Formula & Case & Theory & Remark & Result \\
\hline
Pca2₁ ZrO$_{2}$ with 6.25% Ti on the cation sites & (001)-oriented film at -2% epitaxial strain, biaxial, one Zr$_{30}$Ti$_{2}$O$_{64}$ special quasirandom structure, uniform switching through the t-phase & DFT-PBEsol & not checked against measurements & switching barrier 44.2 meV per formula unit; energy of the reversed state relative to the start, with the dopants left in place 2.5 meV per formula unit; spontaneous polarization (half the charge switched along c) 62.0 μC/cm² \\
Si–H cleavage reaction of SiH$_{3}$-H with OH⁻ in water & associative attack at 1 molar etchant, with 3 more water molecules included explicitly & ωB97M-V/SMD//B3LYP-D4 & this method missed its lab check; the change with temperature is unreliable & Gibbs energy barrier at 80 °C (largest rise from the reactants or any minimum reached first) 74.3 kJ/mol; log10 of the Eyring rate per bond in s⁻¹ (80 °C, 1 mol/L of etchant) 1.9 \\
2H-AlN & bromine substitutional on nitrogen, charge state +2, free-carrier scattering neglected, defect concentration 1 × 10²⁰ cm⁻³, directionally averaged & PBEsol (partly with r²SCAN force constants) + T-matrix and Boltzmann transport & the same calculation in r2SCAN missed its lab check on dopants that give free carriers; the defect's scattering is probably a little low & reduction of the lattice thermal conductivity at 300 K 64 %; added thermal resistivity at 300 K 5.7 m K/kW \\
non-crystalline In–Ga–Zn oxide with [In]:[Ga]:[Zn] = 1:4:1 & O atom (bonded to 1 In and 2 Ga; to 1 In and 3 Ga without the defect; 2.64 Å from the defect) at an O vacancy holding two H (charge +2; as one H on metal and a hydroxyl; the missing O was bonded to 3 Ga; nearest metals Ga at 1.8 Å, Ga at 2.4 Å, Ga at 2.8 Å, Ga at 2.9 Å and Ga at 3.1 Å) & LAK on r²SCAN geometries & such values missed their lab check; a learned potential made the glass & quadrupole coupling C_Q of ¹⁷O 3.29 MHz \\
interstitial O in a stack of orthorhombic Hf0.5Zr0.5O2 between TiN(111) electrodes with 5.6 more O per nm² & 7.5 Å from the electrode's outer plane at interface 1, in the orthorhombic Hf0.5Zr0.5O2, 6.3×10¹³ per cm² & DFT-r2SCAN & one site in one model; only one void was searched; not checked against measurements & formation energy at the electrode's Fermi level (against O2 molecules) -4.36 eV \\
pair of neutral Cl and Mn atoms in vacuum & lowest-lying electronic state obtained & scalar-relativistic r²SCAN & - & energy of the next electron configuration found above the lowest (1.6 Å apart) 0.63 eV; energy of the next electron configuration found above the lowest (1.8 Å apart) 0.13 eV; energy of the next electron configuration found above the lowest (2 Å apart) 0.57 eV \\
SiCl$_{2}$(CH$_{3}$)$_{2}$* fragmentation step giving SiCl$_{2}$CH$_{3}$* + CH$_{3}$* on an Ru(0001) slab & - & RPBE//rev-vdW-DF2 & the path may rise further; only an estimate, as no saddle converged; further bonds break past the saddle; the reactant is unbound in this method, so this means little & activation barrier from the adsorbed reactant 0.38 eV \\
aqueous cleavage of the Si-O bond of Si(CH3)3-OSi(OH)3 (a cluster model of a silylated oxide or low-k film) by OH⁻ with N(CH3)4⁺ & associative reaction path, 1 M etchant as a preformed complex, 3 added explicit waters & LC-ωPBE-D3(BJ)/SMD//B3LYP-D4 & this method missed its lab check & Gibbs energy of the reactant complex relative to the separated reactants (25 °C) -14.9 kJ/mol; Gibbs energy of the first transition state relative to the separated reactants (Si-O forms, 25 °C) 71.8 kJ/mol; Gibbs energy of the intermediate relative to the separated reactants (adduct, 25 °C) 55.1 kJ/mol; Gibbs energy of the second transition state relative to the separated reactants (Si-O breaks, 25 °C) 56.4 kJ/mol; Gibbs energy of the product complex relative to the separated reactants (25 °C) -3.5 kJ/mol \\